According to PBE0, Zn4Sn4SbP7 (space group P1) has a calculated band gap of 1.9 eV.

According to HSE06@PBE, La1 O8 Si2 Ta1 (space group I-4m2) has a calculated band gap of 5.0 eV.

At the WC level, the (1 0 1) surface plane of Mg1 Nb1 O6 Ta1 (space group P-42_1m) (thickness t = 8.4 Å) shows a calculated band gap of 2.8 eV.

At the r2SCAN meta-GGA level, Li4CuAg3S4 (space group I-42m) shows a calculated band gap of 0.5 eV.